{"formula": "amorphous Al2O3 with 7.2 F per nm²", "case": "surface Al atom (bonded to F and 3 O; 1.6 Å below the adsorbate-free surface's top heavy atom) beside intact adsorbed aniline, coverage 0.90 per nm²", "xc": "HSE06 ΔSCF on r2SCAN+rVV10 geometries", "remark": "its lab check passed, but had no case like this; one small patch, and a learned potential made the glass; the surface is metastable, as it has a lower form; its calibration, in a metal, may not carry over; a bond of the surface opens", "aluminum 2p3/2 ionisation energy referred to the adsorbate-free surface's vacuum level after calibration against a single measured line [eV]": 81.14}